First-principles data

With r2SCAN, we obtain for Be2CdZn2Te5 [R3m, #160] an E_f of -0.47 eV/atom.
Calculations on Ca2LaGaN [P4/mmm, #123] with PET-MAD-S 1.6 (machine-learned potential) yield an E_f of -0.89 eV/atom.
With rVV10, we obtain for BaO4Br2 [Ccce, #68] a polycrystalline transverse sound velocity of 1.742 km s⁻¹ and an elastic Debye temperature θD of 216.9 K.
Calculations on TiGeP2O [Cc, #9] with r2SCAN yield an average volume per atom of 20.5 Å³/atom.
With r2SCAN, we obtain for Hf2RhAu3 [P4mm, #99] a lowest optical phonon frequency at Γ (imaginary shown as negative) of 68.65 cm^-1.
Calculations on ZrSe2 [R3m, #160] with r²SCAN+D3(BJ) (remark: without LO-TO splitting) yield a top zone-centre optical mode of 253 cm^-1.
Calculations on BaCdOSe [P6_3mc, #186] with r2SCAN (remark: doubtful: two programs disagree under PBEsol) yield a directional harmonic mean hole mass ⟨1/mh*⟩⁻¹ of 0.474 m₀.
Calculations on KTlCu4Nb2S8 [Pm] with r2SCAN yield a cell length a of 5.512 Å, a b lattice parameter of 7.429 Å, a unit-cell edge length c of 9.552 Å, a density ρ of 4.148 g/cm³, a mean nearest-neighbor separation of 2.428 Å and a β angle of the conventional unit cell of 105.8 deg.
Calculations on HgZn4Se4Te [Imm2] with LDA yield an E_f of -0.52 eV/atom.
Calculations on In2Ga2AlP5 [I-4m2, #119] with r2SCAN yield a polycrystalline transverse sound velocity of 3.329 km s⁻¹ and an elastic Debye temperature θD of 391.2 K.
With HSE06, we obtain for Ta2VSi2C5 [P3m1] a calculated energy band gap of 0.00 eV.
Calculations on Y2ZrScP2 [Immm, #71] with PBEsol yield an E_f of -1.14 eV/atom.
With PBEsol, we obtain for Hf4AuGeN2 [P-6m2, #187] a lowest optical phonon frequency at Γ (imaginary shown as negative) of 53.67 cm^-1, a phonon-limited basal-plane resistivity at 300 K of 23.21 μΩ·cm, a c-axis ρe-ph at 300 K of 102.4 μΩ·cm, an electron-phonon coupling constant λ of 0.385 and an electronic mean free path ℓ at 300 K of 6.770 nm.
Calculations on NaAlPH [P6_3mc, #186] (under 10 GPa pressure) with AK13 yield a calculated energy band gap of 3.46 eV.
Calculations on In5P4As [I-4, #82] with PBEsol yield an E_f of -0.21 eV/atom.
Calculations on HfV2SSe5 [P3m1, #156] with r²SCAN+D3(BJ) yield a density ρ of 6.087 g/cm³, a mean nearest-neighbor separation of 2.526 Å, a cell length a of 3.522 Å, a unit-cell edge length c of 17.97 Å and an average of the 6 shortest interatomic distances from the V site of 2.516 Å.